{"compound": "interstitial H near the interface of HfO2/SiO2 on Si0.75Ge0.25(001) strained to Si", "system": "0.0 Å into the Si0.75Ge0.25 from interface 1, the upper (001) face of Si0.75Ge0.25 against SiO2, bonded to 1 Ge + 1 Si at charge +1, bonded to 1 Si at charge -1", "method": "TASK", "remark": "one site in one model; shallow levels aren't counted", "equilibrium trap charge state with the Fermi level at Ev of Si0.75Ge0.25 [e]": 1, "lowest-energy charge state with the Fermi level at the Si0.75Ge0.25 CBM [e]": -1}
{"compound": "near-interface V_O–F complex for SiO2 on Si0.75Ge0.25(001) pseudomorphically strained to Si", "system": "5.6 Å from interface 1 on the amorphous SiO2 side", "method": "HISS", "remark": "one site in one model; shallow levels aren't counted", "equilibrium trap charge state with the Fermi level at Ev of Si0.75Ge0.25 [e]": 1, "lowest-energy charge state with the Fermi level at the Si0.75Ge0.25 CBM [e]": 0.00}